DFT results

When Hf2Nb5Ga3Al20 (space group Cmmm) is calculated with r2SCAN, the net spin moment is 0.00 μB per atom.
When Be3 Cd1 Te4 (space group P-43m) is calculated with r2SCAN, the net spin moment is 0.00 μB per atom.
When O7 Sr4 Tl2 (space group Cmcm) is calculated with r2SCAN, the net spin moment is 0.00 μB per atom.
We ran r²SCANh on Ga15ReN16 (space group I-43m) and found that its net spin moment is 0.00 μB per atom.
When C1 N4 Sc3 Th1 Ti1 (space group C2/m) is calculated with r2SCAN, the net spin moment is 0.00 μB per atom.
We ran r2SCAN on Al1 F5 K2 (space group Cmcm) and found that its net spin moment is 0.00 μB per atom.
We ran r2SCAN on Al3 C2 La1 Mg1 N2 (space group C2/m) and found that its net spin moment is 0.00 μB per atom.
We ran r²SCAN+U on Mg3 Mn1 Ni4 O8 (space group I4/mmm) (remark: the magnetic order is undecided) and found that its net spin moment is 0.31 μB per atom.
When C2 Hf8 N8 Sr1 (space group Cmcm) is calculated with r2SCAN, the net spin moment is 0.00 μB per atom.
We ran HSE06 on As2 O12 Si1 Sr2 Te1 (space group C2/m) and found that its net spin moment is 0.00 μB per atom.
We ran r²SCAN+rVV10 on ZnSnS2Cl2 (space group P-3m1) and found that its net spin moment is 0.00 μB per atom.
When Al1 Mn10 N20 Si9 (space group P1) is calculated with r2SCAN, the net spin moment is 0.03 μB per atom.